Calculations on monoclinic Au$_{2}$Cu$_{2}$AlIn$_{3}$Te$_{8}$ (space group #5) with CAM-B3LYP (remark: doubtful: it includes the strain energy of another functional's geometry) yield a formation energy referenced to the I$\bar{4}$ phases of AuCuIn$_{2}$Te$_{4}$ and AuCuAl$_{2}$Te$_{4}$ of 4.288 meV/atom.
Calculations on substitutional Au on the Cu site (next to 2 Al, 8 Cu and 2 Ni) in tetragonal intermetallic NiCu$_{6}$Al (space group #123) (on 1 of 24 sublattice sites) with WC yield a density of states within about 0.4 eV of the Fermi energy of 0.381 states/eV per atom.
Calculations on a neutral Ti vacancy (3-fold site) in hexagonal Ti$_{2}$MoC$_{2}$Si (space group #187) (48-atom cell, μ$_{i}$ = μ$_{i}$(pure element)) with DFT (r2SCAN) yield an E$_{f}$ of 5.18 eV.
With hybrid DFT (HSE06), we obtain for Rb2NaIrBr6 (space group P-3m1) a computed minimum direct band gap of 3.300 eV.
Calculations on a neutral Nb vacancy (site 1 of 4) in Ta2Nb4C3 (space group Cm) (27-atom cell, from the pure elements) with PET-OMat-S (machine-learned potential) yield an E$_{f}$ of 4.14 eV.
Calculations on a neutral Sb vacancy (site 4 of 6) in monoclinic In$_{3}$Ga$_{4}$AsSb$_{6}$ (space group #8) (42-atom cell, μ$_{i}$ = μ$_{i}$(pure element)) with DFT (r2SCAN) (remark: doubtful: it includes the strain energy of another functional's geometry) yield an E$_{f}$ of 3.15 eV.
Calculations on neutral Ga on the Si site (4-fold site) in tetragonal lanthanum nickel gallium silicide La$_{2}$Ni$_{4}$GaSi$_{3}$ (space group #115) (30-atom cell, μ$_{i}$ = μ$_{i}$(pure element)) with DFT (r2SCAN) yield an E$_{f}$ of 0.36 eV.
Calculations on the cubic cobalt aluminum silicide Co$_{2}$AlSi (110) surface (space group #225) (3.9 Å thick) with DFT (PBEsol) yield a density of states within about 0.2 eV of the Fermi energy of 0.873 states/eV per atom and a highest spin moment of any atom of 0.000 μ_B.
With r2SCAN+SOC, we obtain for the orthorhombic intermetallic SrAu$_{3}$Sn$_{3}$ (010) surface (space group #59) (11.2 Å thick) a density of states within about 0.2 eV of the Fermi energy of 0.327 states/eV per atom.
Calculations on the orthorhombic zirconium zinc nitride Zr$_{3}$ZnN (110) surface (space group #63) (12.7 Å thick) with r2SCAN+rVV10 yield a density of states within about 0.2 eV of the Fermi energy of 0.844 states/eV per atom.
With hybrid DFT (HSE06), we obtain for the tetragonal barium platinum arsenide BaPt$_{2}$As$_{2}$ (100) surface (space group #139) (8.9 Å thick) (remark: doubtful) a work function φ of 3.96 eV.
With BEEF-vdW, we obtain for triclinic Mo$_{6}$S$_{7}$Br (space group #1) (near configuration) (remark: doubtful: it includes the strain energy of another functional's geometry) a defect pairing energy (negative when pairing is favourable) of 0.542 eV.